First-principles data

Sn3ZrSe8 in P-3m1 / SevenNet-l3i5 (machine-learned potential) (remark: doubtful: it includes the strain energy of another functional's geometry) / enthalpy of formation: -0.57 eV atom⁻¹
La2MnCo3Ge4 in C222 / GGA-PBEsol (remark: doubtful) / enthalpy of formation: -0.59 eV atom⁻¹
Ti4Pd3PtGe4 in P-43m / rev-vdW-DF2 / enthalpy of formation: -0.65 eV atom⁻¹
InAl5P3Sb3 in P3m1 / GGA-PBEsol / enthalpy of formation: -0.22 eV atom⁻¹